Calculated properties

silylpotassium [Pnma, orthorhombic]; HSE06+D3; E<sub>form</sub>: -0.18 eV atom⁻¹
MgHgTe<sub>2</sub> [I-42d, tetragonal]; r²SCAN; E<sub>form</sub>: -0.62 eV atom⁻¹
TmY<sub>15</sub>O<sub>24</sub> [C2, monoclinic]; r²SCAN; E<sub>form</sub>: -3.88 eV atom⁻¹
Y<sub>3</sub>C<sub>2</sub> [P-3m1, trigonal]; r2SCAN+rVV10; E<sub>form</sub>: -0.43 eV atom⁻¹
Hf<sub>2</sub>CN [R-3m, rhombohedral]; r²SCAN; E<sub>form</sub>: -1.56 eV atom⁻¹
Zn<sub>2</sub>SnGeN<sub>4</sub> [Pmn2<sub>1</sub>, orthorhombic]; r2SCANh; E<sub>form</sub>: -0.21 eV atom⁻¹
GeNb<sub>2</sub>O<sub>6</sub> [C2/c, monoclinic]; HSE06; E<sub>form</sub>: -2.39 eV atom⁻¹
MgNbPd<sub>6</sub> [P4/mmm, tetragonal]; r²SCAN; E<sub>form</sub>: -0.52 eV atom⁻¹
Fe<sub>8</sub>Co<sub>3</sub> [C2/m, monoclinic]; r²SCAN; E<sub>form</sub>: -0.14 eV atom⁻¹
Fe<sub>2</sub>Ni<sub>5</sub> [C2/c, monoclinic]; r²SCAN; E<sub>form</sub>: -0.05 eV atom⁻¹
ullmannite-type PdSbTe; PBEsol; E<sub>form</sub>: -0.40 eV atom⁻¹
In<sub>2</sub>TeSe [R3m, rhombohedral]; r²SCAN; E<sub>form</sub>: -0.56 eV atom⁻¹